DFT results

compound	space group	case	method	result
tetragonal HfTi4N5	I4/m	(0 0 1) slab, 8.7 Å film	GGA-PBE	mean distance to the nearest neighbour 2.048 Å; distance between the film's outermost nuclei 6.561 Å; shortest distance between two atoms 1.973 Å
hexagonal WSeTe	P63mc	isolated sheet, 1 layer	rev-vdW-DF2	mean distance to the nearest neighbour 2.614 Å; height between the outermost atoms 3.510 Å; lattice constant a 3.415 Å
rhombohedral magnesium germanium nitride	R-3m	(11-20) slab, 7.4 Å film	GGA-PBEsol	mean distance to the nearest neighbour 2.000 Å; distance between the film's outermost nuclei 6.024 Å; shortest distance between two atoms 1.940 Å
InGaSb2	P3m1	(11-20) surface, 4.5 Å film	GGA-PBEsol	mean distance to the nearest neighbour 2.647 Å; distance between the film's outermost nuclei 3.026 Å; shortest distance between two atoms 2.602 Å
orthorhombic Pt2GeSi	Pmn21	(1 0 0) slab, 5.4 Å film	r²SCAN	mean distance to the nearest neighbour 2.408 Å; distance between the film's outermost nuclei 3.793 Å; shortest distance between two atoms 2.368 Å
InI	Cmcm	(010) surface, 6.2 Å film	GGA-PBEsol	mean distance to the nearest neighbour 3.184 Å; distance between the film's outermost nuclei 3.558 Å; shortest distance between two atoms 3.184 Å
trigonal In2GaAsSb2	P3m1	(11-20) slab, 9.0 Å film	GGA-PBE	mean distance to the nearest neighbour 2.666 Å; distance between the film's outermost nuclei 7.746 Å; shortest distance between two atoms 2.462 Å
orthorhombic barium carbonate	Pnma	(0 0 1) slab, 13.3 Å film	DFT-LDA	mean distance to the nearest neighbour 1.557 Å; distance between the film's outermost nuclei 11.60 Å; shortest distance between two atoms 1.273 Å
rhombohedral GeSb2Se2Te2	R3m	isolated sheet, 1 layer	rev-vdW-DF2	mean distance to the nearest neighbour 2.895 Å; height between the outermost atoms 10.79 Å; lattice constant a 4.116 Å
orthorhombic PtPdGe2	Pmn21	(1 0 0) slab, 3.6 Å film	GGA-PBEsol	mean distance to the nearest neighbour 2.515 Å; distance between the film's outermost nuclei 2.773 Å; shortest distance between two atoms 2.515 Å
indium nitride	-	(11-20) slab, 5.4 Å film	GGA-PBE	mean distance to the nearest neighbour 2.109 Å; distance between the film's outermost nuclei 3.664 Å; shortest distance between two atoms 2.081 Å
hexagonal sodium bismuthide	P63/mmc	(0001) slab, 9.6 Å film	GGA-PBEsol	mean distance to the nearest neighbour 3.143 Å; distance between the film's outermost nuclei 7.732 Å; shortest distance between two atoms 3.131 Å
GeZrO4	Cmmm	(100) surface, 13.1 Å film	r²SCAN	mean distance to the nearest neighbour 1.907 Å; distance between the film's outermost nuclei 12.66 Å; shortest distance between two atoms 1.780 Å
ZrNbC2	R-3m	(11-20) surface, 8.1 Å film	GGA-PBE	mean distance to the nearest neighbour 2.176 Å; distance between the film's outermost nuclei 6.370 Å; shortest distance between two atoms 2.076 Å
Ag4Al	R-3m	(10-11) surface, 5.0 Å film	r²SCAN	mean distance to the nearest neighbour 2.701 Å; distance between the film's outermost nuclei 4.003 Å; shortest distance between two atoms 2.625 Å
monoclinic zirconium titanate	C2/m	(1 0 0) slab, 10.1 Å film	GGA-PBEsol	mean distance to the nearest neighbour 1.963 Å; distance between the film's outermost nuclei 9.017 Å; shortest distance between two atoms 1.902 Å
tetragonal HfSnS4	I41/a	(1 1 0) slab, 6.6 Å film	GGA-PBE	mean distance to the nearest neighbour 2.454 Å; distance between the film's outermost nuclei 6.074 Å; shortest distance between two atoms 2.403 Å
Au3Cu	Pm-3m	(111) surface, 6.9 Å film	r²SCAN	mean distance to the nearest neighbour 2.771 Å; distance between the film's outermost nuclei 4.710 Å; shortest distance between two atoms 2.726 Å
orthorhombic gallium(III) sulfide	Imm2	(1 0 0) slab, 7.3 Å film	DFT-LDA	mean distance to the nearest neighbour 2.219 Å; distance between the film's outermost nuclei 7.126 Å; shortest distance between two atoms 2.194 Å
Heusler Co2MnGa	-	(1 1 0) slab, 6.0 Å film	GGA-PBEsol	mean distance to the nearest neighbour 2.385 Å; distance between the film's outermost nuclei 4.252 Å; shortest distance between two atoms 2.331 Å
fergusonite YNbO4	C2/c	(110) surface, 9.6 Å film	GGA-PBE	mean distance to the nearest neighbour 1.942 Å; distance between the film's outermost nuclei 8.718 Å; shortest distance between two atoms 1.841 Å
trigonal NbSSe	P-3m1	isolated sheet, 2 layers	PBE+D3(BJ)	mean distance to the nearest neighbour 2.507 Å; height between the outermost atoms 9.259 Å; mean spacing of the layers 5.941 Å
C54 titanium disilicide	-	(0 0 1) slab, 4.3 Å film	GGA-PBE	mean distance to the nearest neighbour 2.477 Å; distance between the film's outermost nuclei 2.222 Å; shortest distance between two atoms 2.444 Å
tetragonal SnCuO2	P4mm	isolated sheet, 1 layer	rVV10	mean distance to the nearest neighbour 2.037 Å; height between the outermost atoms 1.579 Å; lattice constant a 3.847 Å